Calculated properties

BiZnMg, neutral Mg antisite on the Bi site (Mg_Bi) in a sheet, 24-atom cell by DFT-PBEsol (remark: doubtful) => work function φ 3.88 eV
URuB4 (Cmmm), (010) surface, 14.0 Å film by HISS => work function φ 3.77 eV